Simulation summary

Task: estimate the rVV10 result for a phosphorus substitutional on sulfur (P$_{S}$) (next to 2 Mo and 1 V) in orthorhombic MoTiV$_{2}$S$_{8}$ (Pmm2) (12.5% P-doped).
Answer: DOS near E$_{F}$ (about ±0.4 eV) 0.460 states/eV per atom, spin polarization near the Fermi level -5.32 %, total magnetic moment per cell 1.619 Bohr magnetons and highest spin moment of any atom 1.066 Bohr magnetons

Task: estimate the DFT-PBEsol result for an iron substitutional on nickel (FeNi) in cubic CdNi$_{4}$Sc (F$\bar{4}$3m) (1 out of 16).
Answer: DOS near E$_{F}$ (about ±0.4 eV) 0.799 states/eV per atom, spin polarization near the Fermi level -12.77 %, total magnetic moment per cell 3.375 Bohr magnetons and highest spin moment of any atom 2.351 Bohr magnetons

Task: estimate the DFT-PBEsol result for monoclinic Hf$_{4}$SiC$_{2}$ (P2$_{1}$/m).
Answer: DOS near E$_{F}$ (about ±0.4 eV) 0.404 states/eV per atom

Q: What does HISS give for a germanium substitutional on aluminum (GeAl) (5-fold site) in orthorhombic Al$_{2}$Zn$_{2}$Ca (Cmme) (1 out of 12)?
A: The DOS near E$_{F}$ (about ±0.4 eV) is 0.270 states/eV per atom.

Q: What does r²SCAN+D3(BJ) give for a neutral Pt vacancy (site 2 of 2) in Ti2Pt2SSe7 (P3m1) (36-atom cell) (remark: doubtful: the average over energy may be far from the value at the Fermi level itself, and can even change the other way)?
A: The DOS near E$_{F}$ (about ±0.4 eV) is 0.345 states/eV per atom.

Task: estimate the DFT-PBEsol result for a neutral missing platinum atom (VPt) (next to 2 Ge and 10 Pt) in monoclinic Pt$_{5}$Ge (C2/m) (36 atoms per supercell).
Answer: DOS near E$_{F}$ (about ±0.4 eV) 0.787 states/eV per atom

Task: estimate the optB86b-vdW result for a gallium substitutional on cadmium (GaCd) in rock-salt cadmium monoxide (1 out of 16).
Answer: DOS near E$_{F}$ (about ±0.4 eV) 0.039 states/eV per atom

Task: estimate the HISS result for a tin substitutional on ruthenium (SnRu) in B2 ruthenium monoaluminide (Pm$\bar{3}$m) (1 out of 16).
Answer: DOS near E$_{F}$ (about ±0.4 eV) 0.335 states/eV per atom

Q: What does DFT-r2SCAN give for orthorhombic In$_{4}$PtIrSc$_{2}$ (Amm2)?
A: The DOS near E$_{F}$ (about ±0.4 eV) is 0.428 states/eV per atom.

Task: estimate the DFT-PBEsol result for a silver substitutional on iridium (AgIr) in tetragonal Co$_{2}$IrMo (P4/mmm) (1 out of 8).
Answer: DOS near E$_{F}$ (about ±0.4 eV) 1.033 states/eV per atom, spin polarization near the Fermi level 1.79 %, total magnetic moment per cell 3.971 Bohr magnetons and highest spin moment of any atom 0.333 Bohr magnetons

Q: What does r²SCAN+rVV10 give for a phosphorus substitutional on arsenic (PAs) (site 3 of 4) in monoclinic PdCoAs$_{6}$ (C2/m) (1 out of 24)?
A: The DOS near E$_{F}$ (about ±0.4 eV) is 0.384 states/eV per atom.

Q: What does SCAN give for W3Mo3Pt2 (P-4m2)?
A: The DOS near E$_{F}$ (about ±0.4 eV) is 0.732 states/eV per atom.

Task: estimate the DFT-PBEsol result for a gold substitutional on tungsten (AuW) in ε-Fe2N-type tungsten hemicarbide (1 out of 18).
Answer: DOS near E$_{F}$ (about ±0.4 eV) 0.484 states/eV per atom

Task: estimate the vdW-DF-cx result for orthorhombic VCaO$_{3}$ (Pnma).
Answer: DOS near E$_{F}$ (about ±0.4 eV) 0.361 states/eV per atom

Q: What does MS1 give for hexagonal Cu$_{3}$Pd$_{2}$Ba (P6/mmm)?
A: The DOS near E$_{F}$ (about ±0.4 eV) is 0.306 states/eV per atom.

Q: What does DFT-r2SCAN give for a germanium substitutional on manganese (GeMn) (6-fold site) in monoclinic Mn$_{2}$FeS$_{4}$ (Cm) (1 out of 8)?
A: The DOS near E$_{F}$ (about ±0.4 eV) is 0.292 states/eV per atom, the spin polarization near the Fermi level is 34.12 %, the total magnetic moment per cell is 1.923 Bohr magnetons and the highest spin moment of any atom is 4.175 Bohr magnetons.